formula & space group & system & method & remark & result \\
\hline
YBa$_2$Ag$_3$O$_6$ & P4/mmm, #123 & - & MACE-MPA-0 (machine-learned potential) & - & mean atomic volume 18 Å3/atom \\
Lu$_2$ScInN & P4/mmm, #123 & - & AM05 & - & electronic density of states near the Fermi level (within about 0.2 eV) 0.402 states/eV per atom; shear modulus (VRH average) 82.86 GPa; Hill Young's modulus E$_H$ 197.4 GPa; c$_{11}$ 223.8 GPa; c$_{12}$ 42.33 GPa; c$_{13}$ 53.02 GPa \\
Ru$_4$Ir$_5$ & I4/mmm, #139 & - & SevenNet-l3i5 (machine-learned potential) & - & compression modulus 349 GPa \\
GaAlPAs & P3m1, #156 & +1.5% isotropic strain within the (0001) plane & DD-PBE0 & - & calculated E$_g$ (direct) 1.482 eV \\
Hf2TeSe & P-6m2 & - & r2SCAN & - & enthalpy of formation -0.9 eV/atom \\
MnSn2 & P4/mmm & - & r2SCAN & not the ground state; doubtful & shear modulus (VRH average) 15.86 GPa; Hill Young's modulus E$_H$ 43.08 GPa; c$_{11}$ 74.91 GPa; c$_{12}$ 30.82 GPa; c$_{13}$ 40.94 GPa; c$_{33}$ 85.49 GPa \\
NaNdO$_2$ & R$\bar{3}$m, #166 & at 6 GPa & PBEsol & - & mean atomic volume 14 Å3/atom \\
RbFeF$_6$ & R$\bar{3}$, #148 & - & PET-OMat-S (machine-learned potential) & - & shear modulus (VRH average) 7.18 GPa; Hill Young's modulus E$_H$ 18.47 GPa; c$_{11}$ 27.29 GPa; c$_{12}$ 8.91 GPa; c$_{13}$ 6.80 GPa; c$_{33}$ 30.08 GPa \\